Calculated properties

| formula | case | functional | DOS within ~0.2 eV of EF [states/eV per atom] | mean carrier speed at the Fermi energy [10⁵ m/s] | spin polarisation near the Fermi level [%] | largest atomic spin magnetic moment [Bohr magnetons] | orbital moment m_orb of the most strongly magnetic element [Bohr magnetons] | total energy per atom referenced to zero strain [meV per atom] |
|---|---|---|---|---|---|---|---|---|
| XA-type Fe₂CoSi | +1% biaxial strain in the (001) plane | r2SCAN meta-GGA | 0.530 | 3.897 | -11.74 | 2.830 | 0.026 | 1.825 |